Simulation summary

Crystal & Space group & System & Functional & Remark & Result \\
\hline
InGaZnO$_4$ in the amorphous phase & - & O atom (bonded to 1 In, 1 Ga and 1 Zn; 3.56 Å from the defect) at an O vacancy holding one H (charge -1; as H on metal; the missing O was bonded to 2 Ga and 1 Zn; nearest metals Ga at 1.4 Å, Zn at 1.9 Å, Ga at 2.3 Å, Ga at 3.0 Å and Zn at 3.4 Å) & r2SCAN & not checked against measurements; a learned potential made the glass; it may ionize in a larger cell; metals trap two of the electrons, and in HSE06 such forms are almost never as stable as charge +1; without the cell's charged background, about 0.2 eV higher per unit of positive charge; with the core hole its sign may differ & initial-state O 1s core-level binding energy shift relative to the O average in the defect-free film -0.15 eV; initial-state contribution to the O 1s binding energy shift, referenced to the same atom with no defect present -0.14 eV \\
B_1 on Ag(100) & - & - & transition-state theory on r2SCAN+rVV10 & this method missed its lab check on barriers; the saddle lies beneath the surface; the prefactor is assumed, and may be tenfold off & hop frequency per pathway in the easiest direction at 25 °C 3.4e-05 s⁻¹; hop frequency per pathway in the easiest direction at 100 °C 0.13 s⁻¹; hop frequency per pathway in the easiest direction at 250 °C 1600 s⁻¹; hop frequency per pathway in the easiest direction at 400 °C 320000 s⁻¹ \\
Cu2O & Pn-3m & Cl on O's site, net spin 0 μB at charge +1 and 1 μB at charge 0 & r2SCAN & it has rearranged away from the named sites; one charge is never the lowest (negative U); one charge would lose its carrier to a band; from an extrapolated curve; such values missed their lab check & relaxation energy in charge state 0, from the equilibrium geometry of charge state +1 1.42 eV \\
alpha-quartz SiO$_2$ & No. 154 & $\mathrm{H_{i}}$-$\mathrm{F_{O}}$ complex, net spin 0 μB at charge +2 and 1 μB at charge +1, in a metastable form at charge +1 & HSE06 & one charge is never the lowest (negative U); the pair isn't bound at some charges; one vibration describes it poorly; from an extrapolated curve; such values missed their lab check & Huang–Rhys factor S for relaxation in charge state +1 from the geometry of charge state +2 170 \\
β-Si3N4(0001) with 6.0 NH2 and 6.0 NH per nm² & - & reaction N-ZrCl2(NH2)* + NH3 → N-ZrCl(NH2)2* + HCl (co-reactant's ligand exchange; following N-H* + ZrCl4 → N-ZrCl3* + HCl and then N-ZrCl3* + NH3 → N-ZrCl2(NH2)* + HCl; the grafted Zr is bonded to one N and three NH2 of the surface), 1.50 nm² cell & transition-state theory on HSE06-D3(BJ)//r2SCAN+rVV10 & r2SCAN+rVV10 missed its lab check on barriers; the products lie above the transition state & log10 of the first-order rate constant in s⁻¹ for barrier crossing from the adsorbed state at 300 °C 3.0; log10 of the first-order rate constant in s⁻¹ for barrier crossing from the adsorbed state at 400 °C 4.1 \\
heavily selenium-doped AlAs (F-43m, 1.4×10²¹ dopant atoms/cm³ on 6.25% of the arsenic sites) & - & periodic array of neutral dopants, at the undoped r2SCAN lattice, no spin-orbit coupling & r2SCAN & not checked against measurements & shift of the lowest split CBM level upon doping -0.201 eV; fraction of conduction-band-edge spectral weight in the lowest of the split levels 32 %; conduction band edge shift ΔE$_c$ on doping (second-lowest split level) 0.002 eV; spectral weight of the second-lowest CBM-derived level 67 % \\
nitrogen on the oxygen site with added fluorine near the interface of a-SiO$_2$ on a-InGaZnO$_4$ & - & 1.3 Å into the amorphous InGaZnO4 from interface 1 & HISS & one site in one model; a metastable level in HSE06; the glass itself may hold the carrier; includes a wider rearrangement of the stack; its depth differs with its charge; the same calculation in HSE06 missed its lab check & ε(0/-1) − E$_{VBM}$, a-InGaZnO$_4$ 2.94 eV \\
hexagonal GaN & - & $\mathrm{N_{i}}$-$\mathrm{In_{Ga}}$ complex, net spin 1 μB at charge +2 and 2 μB at charge +1 & r2SCAN & the pair isn't bound at some charges; one charge would lose its carrier to a band & offset ΔQ of the potential energy curve minima for charge states +2 and +1 1.99 amu^½ Å; largest shift in atomic position between the relaxed +2 and +1 charge states 0.14 angstrom \\
dissociation of Zn(C$_2$H$_5$)$_2$* into Zn(C$_2$H$_5$)* and C$_2$H$_5$* on the Ru(0001) surface precovered with C$_2$H$_5$ at 4.9 nm⁻² & - & 1.02 nm² cell & rev-vdW-DF2 & this method missed its lab check on clean surfaces' barriers; an adsorbed state may be short-lived; the layer has a lower arrangement that the search missed; the search may have missed a lower arrangement of the layer; no saddle, as the path falls straight to the products & maximum energy along the proposed reaction path, relative to the adsorbed reactant 0.15 eV \\
beta-Ga$_2$O$_3$ & - & $\mathrm{Zr_{Ga}}$-$\mathrm{Fe_{Ga}}$ complex, charge +1, spin 5/2, on the Ga site with 6 O at a mean 2.00 Å and the Ga site with 6 O at a mean 2.00 Å, about C1 symmetry, nucleus: O with 3 Ga at 1.87 to 2.09 Å and 1 Fe at 2.05 Å, 2.05 Å from the atom with the most spin & r2SCAN on HSE06 geometries & in a test radical the isotropic part was over 25% off the all-electron value & a$_{iso}$(¹⁷O) -12.3 MHz; ¹⁷O dipolar hyperfine coupling T (A∥ = a$_{iso}$ + 2T) -3.05 MHz \\
a Si vacancy near the interface of Si2N2O on Si(001) & - & 5.0 Å into the Si from interface 2, at a site bonded to 4 Si & HISS & one site in one model; a nearby site is lower; a lower state of another sort isn't counted; its rebonding leaves an atom further out short of a bond; not converged with the cell's size; the same calculation in HSE06 missed its lab check & +2/+1 trap level above the silicon valence band edge 0.03 eV; +1/0 trap level above the silicon valence band edge 0.22 eV \\
Pmn21-HfO$_2$ (polar orthorhombic) as a freestanding (011) slab 5 cation layers thick & - & indexed on a 3.4 × 5.1 × 3.8 Å cell, with 1 × (F⁻ added on the positive face and O replaced by F on the negative face) per 43 Å² cell & one-shot HSE06 on r2SCAN+rVV10 orbitals and geometries & not checked against measurements; includes the effect of the field from its faces' net charge; it may have no barrier to the lower form; rough, as the bare film leaves this phase; only metastable & energy of reaction of HF with the clean slab to give surface charges and H$_2$O, per charge pair (negative if downhill) -0.006 eV \\
scission of the Si–P linkage in SiF$_3$–PH$_2$ (cluster representing Si:P) by the HF$_2$⁻ anion in water & - & 3 further explicit waters, etchant at 1 mol/L, associative path & LC-ωPBE-D3(BJ)/SMD//B3LYP-D4 & this method missed its lab check & Gibbs energy ΔG of the post-reactive complex relative to the reactants at infinite separation (25 °C) -114.1 kJ mol⁻¹ \\
layered hexagonal (held flat) GaN with Ca on 16.7% of the cation sites and Ti on 16.7% of the cation sites & - & clamped to the wurtzite phase's (0001) plane at 0% biaxial strain, one quasi-random Ga32Ca8Ti8N48 cell & HSE06 on r2SCAN+rVV10 geometries & this method missed its lab check & theoretical band gap (counting any defect levels) 2.29 eV \\
SiH3SiH2 adsorbed on Ru/Si-terminated CsCl-type RuSi(110) precovered with 3.1 PF3 per nm² & - & 0.97 nm² cell & rev-vdW-DF2 & this method missed its lab check on clean surfaces; an adsorbate has partly split & formation energy relative to SiH$_4$(g) and H$_2$(g) -2.01 eV \\
amorphous mixed oxide of indium, gallium and zinc in the atomic proportions 4:1:1 & - & O atom (bonded to 2 In, 1 Ga and 1 Zn; 2.51 Å from the defect) at interstitial H (charge -1; as a hydroxyl; nearest metals Zn at 2.4 Å, In at 2.5 Å, Zn at 2.7 Å, In at 2.8 Å and In at 3.0 Å) & r2SCAN & not checked against measurements; a learned potential made the glass; it may ionize in a larger cell; metals trap two of the electrons, and in HSE06 such forms are almost never as stable as charge +1; without the cell's charged background, about 0.2 eV higher per unit of positive charge; with the core hole its sign may differ & initial-state O 1s core-level binding energy shift relative to the O average in the defect-free film 0.43 eV; initial-state contribution to the O 1s binding energy shift, referenced to the same atom with no defect present 0.01 eV \\
Si(111)–OH (one OH per topmost Si) after Cl substitution at 7.8 sites per nm² & - & 1.15 nm² cell & r2SCAN+rVV10 & from a provisional projection & ⟨ICOHP⟩ of Cl–Si bonds, added Cl bound to 1 Si -7.13 eV; mean Cl-Si bond order (ICOBI) for added Cl bonded to 1 Si 0.91 \\
amorphous In-Ga-Zn oxide (In:Ga:Zn = 5:1:3) & - & O atom (bonded to 2 In and 2 Zn; 3.73 Å from the defect) at an O vacancy (charge +2; the missing O was bonded to 2 In and 2 Zn; nearest metals In at 2.3 Å, In at 2.5 Å, Zn at 2.5 Å, Zn at 2.7 Å and Zn at 2.8 Å) & r2SCAN & such values missed their lab check; a learned potential made the glass; includes a lasting rearrangement of the glass & C_Q (e²qQ/h) of ¹⁷O -1.66 MHz; quadrupolar asymmetry 0.18 \\
diamond-cubic Ge & Fd-3m & As on Ge's site next to interstitial O, at the measured lattice, charge +1, C1 symmetry, atom: the defect's O, with 2 Ge as neighbours & r2SCAN & - & largest eigenvalue of the on-site force-constant matrix (all other atoms held fixed) 38.7 eV/Å²; on-site force constant along the intermediate principal axis (all other atoms fixed) 7.24 eV/Å²; minimum principal value of the onsite force-constant tensor Φ$_{ii}$ (all other atoms clamped) 0.68 eV/Å² \\
alpha-Al$_2$O$_3$ (0001) after chlorination, with 5.1 singly coordinated Cl and 5.1 bridging OH per nm² & - & etch step *AlCl + HF(g) → *AlCl-F + H (on 1 O) (HF splitting its H-F bond), 1.37 nm² cell & r2SCAN+rVV10 & the saddle may be that of another motion; charges from the smooth valence density & partial charge (Bader) on the reacting oxygen at the transition state -1.65 e; partial charge (Bader) on the reacting aluminum at the transition state 2.48 e; partial charge (Bader) on the reacting fluorine at the transition state -0.83 e; partial charge (Bader) on the reacting hydrogen at the transition state 0.78 e \\
TiO$_2$(101) (anatase, clean surface) & - & surface Ti atom (bonded to 5 O, and to C of the adsorbate; 0.7 Å below the adsorbate-free surface's top heavy atom; one of 2 alike) beside intact adsorbed MgCp2, coverage 0.86 per nm² & r2SCAN on r2SCAN+rVV10 geometries & partly dissociated, with a bond stretched by over 18% & ground-state QTAIM charge of Ti 2.26 e; range of initial-state Ti 2p3/2 core-level shifts among like atoms (max − min) 0.07 eV \\
m-ZrO$_2$ & - & $\mathrm{Y_{Zr}}$-$\mathrm{Nb_{Zr}}$ complex, charge +1, spin 1/2, about C1 symmetry, nucleus: Zr with 7 O at 2.03 to 2.34 Å, 2.17 Å from the atom with the most spin & DD-PBE0 on HSE06 geometries & the isotropic part is numerically unsure by about 3 MHz; the isotropic part lacks core polarization & ⁹¹Zr isotropic hyperfine coupling constant 10.0 MHz \\
dissociation of adsorbed CH$_2$C(CH)NCCHN into adsorbed CH$_2$C(C)NCCHN and H on the Co/Si-terminated CoSi$_2$(110) surface & - & - & harmonic transition-state theory on optB88-vdW//rev-vdW-DF2 & the same calculation in rev-vdW-DF2 missed its lab check on barriers & lg(k$_{fwd}$/s⁻¹) at 200 °C -1.2; lg(k$_{fwd}$/s⁻¹) at 300 °C 1.5; lg(k$_{fwd}$/s⁻¹) at 400 °C 3.3; log10 of the reverse rate coefficient in s⁻¹ per surface site at 300 °C, for unit coverages of the reacting species 8.6 \\
polar Pca2₁ HfO$_2$ containing Sr on 6.25% of cation sites together with compensating O-site vacancies on 3.12% of O sites & - & (111) film at -2% biaxial strain, one quasi-random Hf30Sr2O62 cell, uniform polarization reversal with oxygen crossing the cation planes, through Pbcm & HSE06 on r2SCAN+rVV10 geometries & not checked against measurements & switching barrier E$_b$ 150.8 meV per formula unit \\
HfC & No. 225 & vacancy-mediated aluminum diffusion, on C's site, paired with a vacancy of C & optB86b-vdW on r2SCAN geometries & the same calculation in r2SCAN missed its lab check & diffusion activation energy at constant vacancy concentration 2.87 eV \\
HfZrO$_4$ & No. 7 & $\mathrm{Ti_{Hf}}$-$\mathrm{Mg_{Hf}}$ complex, polar orthorhombic phase, Hf and Zr in alternate (001) planes, charge -1, spin 1/2, about C1 symmetry, nucleus: Hf with 7 O at 2.02 to 2.28 Å, 2.28 Å from the atom with the most spin & PBEsol on HSE06 geometries & this charge is never the stable one; the isotropic part lacks core polarization & isotropic component of the ¹⁷⁷Hf hyperfine tensor -12.8 MHz; axial part (A∥ − A$_{iso}$)/2 of the ¹⁷⁷Hf hyperfine tensor -0.50 MHz \\
cristobalite-like GeSe$_2$ & No. 122 & $\mathrm{Li_{Ge}}$ center, in the growth that favours it most, with chemical potentials relative to the elements of -2.22 eV for Li and -0.9 eV for Ge & r2SCAN+rVV10 with HSE06 band edges & not checked against measurements & formation energy in the +3 charge state with the Fermi level at the valence band maximum 0.92 eV; formation energy in the +2 charge state with the Fermi level at the valence band maximum 1.15 eV; formation energy in the +1 charge state with the Fermi level at the valence band maximum 1.42 eV; formation energy in the 0 charge state with the Fermi level at the valence band maximum 2.03 eV; formation energy in the -1 charge state with the Fermi level at the valence band maximum 2.82 eV; formation energy in the -2 charge state with the Fermi level at the valence band maximum 4.62 eV \\
clean Al(111) & - & ordered monolayer of the phosphonic acid C18H39O3P (R-PO(OH)2 → RPO3H* + ½ H2, R = octadecyl), 3.63 molecules per nm², 1 per cell & BEEF-vdW on rev-vdW-DF2 geometries & not checked against measurements; a thicker slab binds a little more weakly & reaction energy per molecule relative to the uncoated surface and gas-phase molecules (negative = favorable) -3.35 eV \\
Ge$_4$Se$_3$S & No. 2 & $\mathrm{Ru_{i}}$ center, an ordered alloy & r2SCAN+rVV10 with HSE06 band edges & a lower state may be missing; less sure for a partly filled d or f shell; a charge may not be stable & (+2/+1) thermodynamic transition level above the valence band edge 0.45 eV; (+2/+1) thermodynamic transition level below the conduction band edge 1.01 eV; (+1/0) thermodynamic transition level above the valence band edge 0.55 eV; (+1/0) thermodynamic transition level below the conduction band edge 0.90 eV; (0/−1) thermodynamic transition level above the valence band edge 0.73 eV; (0/−1) thermodynamic transition level below the conduction band edge 0.72 eV \\
substitutional Hf at the Si site 5.0 Å below the Si/Ti-terminated TiSi(210) surface & - & axes b < c < a & RPBE on rescaled rev-vdW-DF2 geometries & the same calculation in rev-vdW-DF2 missed its lab check on pure metals & energy to replace one silicon atom with hafnium using the elemental solids as reservoirs 3.44 eV \\
hydroxylated MgO(111) with 1.1 of its 13.1 bridging OH groups per nm² replaced by Br & - & 0.92 nm² cell & HSE06//r2SCAN+rVV10 & - & shift of the vacuum level from the unmodified surface, relative to the potential deep in the slab 1.39 eV \\
Si$_2$Cl$_6$ adsorbed on Si-terminated PtSi(011) (axes b < a < c) precovered with 5.7 Cl per nm² & - & 1.58 nm² cell & RPBE//rev-vdW-DF2 & the same calculation in rev-vdW-DF2 missed its lab check on clean surfaces; the surface itself rearranges & adsorption energy, with more negative values meaning stronger binding 0.19 eV; change in E$_{ads}$ with respect to the pristine surface (positive = less strongly bound) -0.16 eV \\